Si-I, Co-C pair (Co_{i}–C_{Si}), charge 0, spin 1/2, about C2v symmetry, nucleus: Co with 9 Si at 2.34 to 2.66 Å, part of the defect and with the most spin
functional: DFT-HSE06
net spin on the atom (in its Voronoi cell): 1.136 electrons
net s spin on the atom (in its PAW sphere): 0.001 electrons
net p spin on the atom (in its PAW sphere): -0.004 electrons
net d spin on the atom (in its PAW sphere): 1.156 electrons

monoclinic HfO2 in P21/c, Ta on Hf's site, charge 0, spin 1/2, about C1 symmetry, nucleus: O with 1 Ta at 2.15 Å and 3 Hf at 2.15 to 2.24 Å, 2.15 Å from the atom with the most spin
functional: r²SCAN on HSE06 geometries
net spin on the atom (in its Voronoi cell): 0.038 electrons

4H-SiC, Ti interstitial (Ti_{i}), 4H polytype, charge +2, spin 1, about C3v symmetry, nucleus: Ti with 6 C at 2.09 to 2.34 Å and 6 Si at 2.22 to 2.53 Å, part of the defect and with the most spin
functional: PBEsol on HSE06 geometries
net spin on the atom (in its Voronoi cell): 0.969 electrons

alpha-quartz SiO2 in P3221, Al on Si's site next to As on Si's site, charge +1, spin 1/2, about C1 symmetry, nucleus: Al with 4 O at 1.68 to 1.81 Å, part of the defect, 1.81 Å from the atom with the most spin
functional: DFT-HSE06
remark: HSE06, which gave the structure, may spread the hole too far
net spin on the atom (in its Voronoi cell): -0.013 electrons
net s spin on the atom (in its PAW sphere): -0.003 electrons
net p spin on the atom (in its PAW sphere): -0.007 electrons
net d spin on the atom (in its PAW sphere): -0.004 electrons